Simulation summary

Crystal  Space group  System  Method  Remark  Result
Pd  Fm-3m, #225  S in an interstitial position (S_i), p(S2) = 1 bar, compound formation neglected  DFT (r2SCAN)  not checked against measurements; run without spin, though r2SCAN would give the crystal moments  log₁₀ solubility of S (S/host atomic ratio) at 800 °C -3.1
Mo  Im-3m, #229  S in an interstitial position (S_i), p(S2) = 1 bar, compound formation neglected  DFT (r2SCAN)  not checked against measurements  log₁₀ solubility of S (S/host atomic ratio) at 100 °C -50.6; log₁₀ solubility of S (S/host atomic ratio) at 400 °C -30.2; log₁₀ solubility of S (S/host atomic ratio) at 800 °C -20.7
Rh  Fm-3m, #225  S bound to a monovacancy, equilibrium vacancies, 1 bar S2, compound formation excluded  r²SCAN+rVV10 on rescaled r²SCAN geometries  not checked against measurements  log₁₀ solubility of S (S/host atomic ratio) at 100 °C -7.1; log₁₀ solubility of S (S/host atomic ratio) at 400 °C -5.5; log₁₀ solubility of S (S/host atomic ratio) at 800 °C -4.7
Cu  Fm-3m  S trapped at a vacancy, vacancies in equilibrium, under 1 bar each of H2S and H2, if no compound forms  PBEsol on rescaled r²SCAN geometries  not checked against measurements  log₁₀ solubility of S (S/host atomic ratio) at 100 °C -11.2; log₁₀ solubility of S (S/host atomic ratio) at 400 °C -6.8; log₁₀ solubility of S (S/host atomic ratio) at 800 °C -4.6